When a Cd_Si center in 4H-silicon carbide (on the hexagonal site of Si, net spin 1 μB at charge -1 and 0 μB at charge -2) is calculated with HISS (remark: such values missed their lab check), the 0 K emission peak width (FWHM) for capture of a CBM electron by the -1 charge state is 0.41 eV and the emission FWHM at 0 K for hole capture in charge state -2 is 0.37 eV.
When a Pd_Si center in β-silicon nitride (net spin 1 μB at charge -3 and 0 μB at charge -4) is calculated with HISS (remark: an unsure charge correction; such values missed their lab check), the emission FWHM at 0 K for hole capture in charge state -4 is 0.49 eV.
We ran HISS on a P_O center in m-hafnium oxide (on the O site with 3 Hf neighbours at a mean 2.08 Å, net spin 0 μB at charge +5 and 1 μB at charge +4, in a metastable form at charge +4) (remark: it has rearranged away from the named sites; one charge is never the lowest (negative U); an unsure charge correction; such values missed their lab check) and found that its 0 K emission peak width (FWHM) for capture of a CBM electron by the +5 charge state is 0.46 eV.
When a Ru_i center in α-alumina in #167 (net spin 1 μB at charge +3 and 0 μB at charge +2, in a metastable form at charge +3) is calculated with HSE06 (remark: such values missed their lab check), the 0 K emission peak width (FWHM) for capture of a CBM electron by the +3 charge state is 0.75 eV.
We ran DD-r2SCAN on vanadium substituting for gallium in GaAs (gallium arsenide) (net spin 2 μB at charge 0 and 3 μB at charge -1) (remark: such values missed their lab check) and found that its emission FWHM at 0 K for hole capture in charge state -1 is 0.12 eV.
When Tc substituting for Ga in GaN (μ_tot(q = +1) = 1 μB, μ_tot(q = 0) = 0 μB) is calculated with HSE06 (remark: such values missed their lab check), the emission FWHM at 0 K for hole capture in charge state 0 is 0.42 eV.
We ran r2SCAN on a Zn_Si center in Si (silicon) (net spin 1 μB at charge -1 and 0 μB at charge -2) (remark: this level is far from its measurements; such values missed their lab check) and found that its 0 K emission peak width (FWHM) for capture of a CBM electron by the -1 charge state is 0.10 eV.
When a Te_O center in β-gallium oxide (on the O site with 3 Ga neighbours at a mean 1.91 Å, net spin 1 μB at charge +1 and 0 μB at charge 0) is calculated with r2SCAN (remark: one charge is never the lowest (negative U); such values missed their lab check), the 0 K emission peak width (FWHM) for capture of a CBM electron by the +1 charge state is 0.45 eV.
We ran r2SCAN on As on O's site in alpha-quartz SiO2 in P3221 (net spin 0 μB at charge +1 and 1 μB at charge 0) (remark: the spin is unsure; a lower state was found; such values missed their lab check) and found that its 0 K emission peak width (FWHM) for capture of a CBM electron by the +1 charge state is 0.58 eV and its emission FWHM at 0 K for hole capture in charge state 0 is 0.53 eV.
When Cd on Al's site in wurtzite AlN in P63mc (net spin 1 μB at charge 0 and 0 μB at charge -1) is calculated with DD-r2SCAN (remark: such values missed their lab check), the 0 K emission peak width (FWHM) for capture of a CBM electron by the 0 charge state is 0.50 eV and the emission FWHM at 0 K for hole capture in charge state -1 is 0.45 eV.
We ran HSE06 on a Ta_Si center in zinc-blende Si0.5Ge0.5 (an ordered alloy, net spin 1 μB at charge 0 and 2 μB at charge -1) (remark: such values missed their lab check) and found that its 0 K emission peak width (FWHM) for capture of a CBM electron by the 0 charge state is 0.06 eV and its emission FWHM at 0 K for hole capture in charge state -1 is 0.06 eV.
When a Mo_Ge center in Ge (germanium) (net spin 2 μB at charge 0 and 1 μB at charge -1) is calculated with HISS (remark: the spin is unsure; such values missed their lab check), the emission FWHM at 0 K for hole capture in charge state -1 is 0.09 eV.
We ran DD-r2SCAN on a vacancy of O in monoclinic ZrO2 in P21/c (on the O site with 4 Zr neighbours at a mean 2.21 Å, net spin 0 μB at charge 0 and 1 μB at charge -1) (remark: the host also self-traps holes; such values missed their lab check) and found that its emission FWHM at 0 K for hole capture in charge state -1 is 0.49 eV.